First-principles data

| Crystal | Symmetry | Case | Functional | Remark | Surface energy [J/m2] |
|---|---|---|---|---|---|
| SiB3N4(0001) | #166 | - | r2SCAN meta-GGA | - | 0.06 |
| ScZnAsS(10-14) | #160 | - | r2SCAN+rVV10 | - | 0.93 |
| Mg3V7C8 (magnesium vanadium carbide) | #87 | (110) surface plane | r2SCAN meta-GGA | - | 1.77 |
| Na2Si2Se5(310) | #63 | - | r2SCAN+rVV10 | - | 0.29 |
| SrPbS2 (strontium lead sulfide) | #123 | (001) surface plane | r2SCAN+rVV10 | - | 0.50 |
| Ti2BO(0001) | #187 | - | r2SCAN meta-GGA | - | 1.73 |
| Li8Ag32IF39(110) | #75 | - | r2SCAN meta-GGA | - | 0.46 |
| Mg2Al2Si6C7O3(01-11) | #164 | - | r2SCAN+rVV10 | may be polar | 3.14 |